Computed values

* gallium selenide, sheet: DFT-PBE IP 5.8 eV